| Formula | Space group | Functional | Result |
|---|---|---|---|
| Co7Fe | Pmmm | r²SCAN | Js 2.08 T; spin polarization of the density of states at the Fermi level -55 % |
| PtBa5 | Pmma | r²SCAN | Js 0.018 T; spin polarization of the density of states at the Fermi level 3 % |
| NpCaNa2O4 | P2/m | r²SCAN | Js 0.31 T |
| Pd2NiAgO6 | C2/m | r²SCAN+U | Js 0.089 T; spin polarization of the density of states at the Fermi level 100 % |
| ZnMgYLa | P4mm | r²SCAN | Js 0.029 T; spin polarization of the density of states at the Fermi level -34 % |
| Sr11Sb10 | I4/mmm | r²SCAN+rVV10 | Js 0.014 T; spin polarization of the density of states at the Fermi level 29 % |
| Cs4AmO6 | R-3c | r²SCAN | Js 0.044 T |
| Ni4PdPt5 | Pmmm | r²SCAN | Js 0.50 T; spin polarization of the density of states at the Fermi level -56 % |
| PuLiCsBr6 | P-31c | r²SCAN+rVV10 | Js 0.13 T |
| PtFe4 | I4/m | r²SCAN | Js 2.20 T; spin polarization of the density of states at the Fermi level -55 % |
| NpNaRb2F6 | P-1 | r²SCAN | Js 0.25 T |
| ScZrCo10 | Pmmm | r²SCAN | Js 1.15 T; spin polarization of the density of states at the Fermi level -51 % |